Co3Rh5Zn4B4 [P1, triclinic] / PET-OMat-S (machine-learned potential) / incompressibility 185 GPa
Au8CuGe2(010) surface [C2/m, monoclinic], 16.0-Å-thick slab / HISS / D(E) averaged from about 0.2 eV below to about 0.2 eV above EF 0.239 states/eV per atom
Y2ScRh3(110) surface [P4/mmm, tetragonal], 9.3-Å-thick slab / r2SCAN / average nearest-neighbor distance 2.767 Å / slab thickness d between the centres of the outermost atoms 7.469 Å / min. internuclear distance 2.663 Å
double perovskite Sc2MnNiO6(010) surface, 8.0-Å-thick slab / PBEsol+U (remark: not the ground state) / theoretical VBM–CBM gap 1.11 eV
CdSiN2(010) surface [Pna2_1, orthorhombic], 10.0-Å-thick slab / HISS / electron affinity 3.32 eV
HfMo2S6 [P-31m, trigonal] / r2SCAN+D3(BJ) / mean atomic volume 18.8 Å³ per atom
Ti2Pt9Ge [P4/mmm, tetragonal], neutral titanium antisite on the platinum site (site 2 of 4), 24 atoms/cell / r2SCAN+D3(BJ)-ATM / D(E) averaged from about 0.4 eV below to about 0.4 eV above EF 0.594 states/eV per atom
La6AgGa [I4/mmm], (100) surface, 8.0 Å film / PBEsol / vacuum work function 3.01 eV
Ca2LaAg2Ge2, (11-20) film, about 11 Å thick (on the ordered crystal's own axes), with Li for the outermost Ag / HSE06 / vacuum work function 2.88 eV
Pb4SnS5 [I4/m, tetragonal] / HSE06 / theoretical lowest direct band-gap energy E_dir 0.534 eV
CoAg3Al3 [R3m], neutral Ag vacancy (site 1 of 3), 28-atom cell, from the pure elements / PBEsol (remark: doubtful: the cells may differ in a second way, such as a distortion that only some of them made, so their differences needn't come from the stated change) / defect formation energy 0.83 eV
ZnCo3Te4O12 [P-1] / HSE06 (remark: not the ground state) / incompressibility 89 GPa